[SevenNet-l3i5 (machine-learned potential)] trigonal BaSr2Ti3O9 [P-3m1], +0.75% biaxial strain in the (0001) plane: energy relative to the unstrained structure = 1.477 meV per atom, direction-averaged in-plane stress σip (positive for tension) = 2.482 GPa